Crystal & Space group & System & Functional & Remark & Result \\
\hline
tetragonal CaNiPN & P4/nmm & - & MACE-MPA-0 (machine-learned potential) & - & volume per atom 14 A^3/atom \\
monoclinic Li$_{2}$Al$_{2}$Se$_{3}$Te & C2 & - & LDA & - & reciprocal of the direction-averaged inverse hole effective mass 0.517 m0 \\
tetragonal AgCuIn$_{2}$S$_{4}$ & I$\bar{4}$ & 4 GPa & r²SCAN & - & theoretical E$_{g}$^dir 0.584 eV \\
tetragonal Ir$_{2}$MnAl & P4/mmm & - & HSE & - & total magnetic moment per atom 1.1 μ_B/atom \\
TlPS2Se2 & P1 & - & r²SCAN & doubtful & CBM effective mass 0.43 m0 \\
PdLiIn2 & Fm-3m & - & HSE & - & mean density of states in a window of roughly ±0.2 eV centred on E$_{F}$ 0.209 states/eV per atom; average electron speed at the Fermi level 13.02 10⁵ m/s \\
BaSrMgB2O6 & Cm & - & MACE-MPA-0 (machine-learned potential) & - & volume per atom 13 A^3/atom \\
tetragonal MgAg$_{2}$SiSe$_{4}$ & I$\bar{4}$ & - & HSE & - & volume per atom 25 A^3/atom \\
rhombohedral InSc$_{3}$SeTe$_{5}$ & R3m & - & r2SCAN+D3(BJ) & - & lowest zone-centre optic mode frequency (negative when imaginary) -30.28 cm⁻¹ \\
tetragonal ZrTaTi$_{2}$Ge$_{2}$ & P4mm & - & LAK & doubtful: it includes the strain energy of another functional's geometry & ΔE$_{f}$ -0.5 eV per atom \\
Si4GeSn3 & Cmm2 & - & HSE & - & Debye temperature from elastic constants 359.7 K \\
monoclinic Ba$_{2}$ZnIn$_{3}$ & Cm & - & r2SCAN+SOC & - & ΔE$_{f}$ -0.5 eV per atom \\